Simulation summary

r2SCAN+rVV10 run on amorphous CaMgSi2O6, reaction Ca-O + NH3 → Ca-NH2 + H-O of one molecule with one Ca-O bond, at one 2.44 Å bond picked as typical, with the attacked Ca bonded to 5 O, and the leaving O to 1 Si, 1 Mg and 2 Ca at angles of 90°, 95° and 123° to the bond, in the product (remark: a learned potential made the glass; other bonds change too) finished: interatomic distance from the attacked Ca center to the leaving-group O = 3.71 angstrom, distance between the attacked Ca and the N of the molecule = 2.59 angstrom, distance between the N of the molecule and the transferred H = 5.14 angstrom, separation between the departing oxygen and the hydrogen being transferred = 1.09 angstrom